Computed values

At the r²SCANh+SOC level, Sn2Ge2SSe3 [Pm] (+3% biaxial strain in the (001) plane) shows a calculated smallest direct gap of 1.672 eV.

According to vdW-DF-cx, cubic PbZr₃Ba₄O₁₂ [Im3̄m] (-0.8% uniaxial strain along [111]) has a calculated smallest direct gap of 2.377 eV.